Computed values

Formula; System; Method; Ground-state Bader charge of Rh [e]; Bader charge of Rh with the core hole (hole charge included) [e]
clean Rh(111); "surface Rh atom (bonded to 9 Rh, and to N of the adsorbate; 0.1 Å above the adsorbate-free surface's top heavy atom) beside intact adsorbed pyrrole, coverage 1.01 per nm²"; r²SCAN on r²SCAN+rVV10 geometries; 0.10; -0.02